First-principles data

HSE06 gives wolframite-type nickel molybdate in P2/c ((010) biaxial strain, ε = -1%) (remark: not the ground state) a min. optical phonon freq. at Γ (imag. as negative) of 105.0 cm-1.

PBEsol gives Mg3Er in Fm-3m a min. optical phonon freq. at Γ (imag. as negative) of 152.8 cm-1.

HSE06 gives NaFeO3 in R-3 a min. optical phonon freq. at Γ (imag. as negative) of 184.4 cm-1.

r²SCAN gives CuIn2AsSe2 in I-4m2 ((001) biaxial strain, ε = -1.5%) a min. optical phonon freq. at Γ (imag. as negative) of 44.56 cm-1.

r²SCAN predicts that Al6P2AsSb3 in P3m1 (on the lattice of Ga6P2AsSb3) has a min. optical phonon freq. at Γ (imag. as negative) of 38.75 cm-1.

PET-OMat-S (machine-learned potential) predicts that CuAl3As2Se2 in P-4m2 has a min. optical phonon freq. at Γ (imag. as negative) of 60.79 cm-1, a directionally averaged lattice thermal conductivity κL at 300 K of 8.586 W/m-K, a phonon thermal conductivity perpendicular to the c-axis at 300 K of 10.30 W/m-K, a lattice thermal conductivity parallel to c (300 K) of 5.164 W/m-K and a lattice thermal conductivity (κxx + κyy + κzz)/3 at 300 K with one isotope per element of 8.701 W/m-K.

r²SCAN predicts that In3AlN3Sb in Cm has a min. optical phonon freq. at Γ (imag. as negative) of 76.64 cm-1.

r²SCAN predicts that RbCdGaBr6 in P312 (lattice fixed to that of RbCdInBr6) has a min. optical phonon freq. at Γ (imag. as negative) of 36.32 cm-1, an average high-frequency dielectric constant of 3.035, a direction-averaged n(0) of 1.742 and a birefringence Δn (ne − no) of -0.175.